Computed values

1. BiSbTe$_3$ (P2/m): HSE06 theoretical least direct gap 0.63 eV, theoretical band gap with spin-orbit coupling 0.14 eV, theoretical least direct gap with spin-orbit coupling 0.18 eV